Simulation summary

| Compound | Symmetry | Functional | Bulk modulus B0 [GPa] | experiment |
|---|---|---|---|---|
| wurtzite GaAs | P6₃mc | DFT (PBEsol) | 70 | GaAs (F-43m): bulk modulus = 75.5 GPa (300 K, adiabatic) |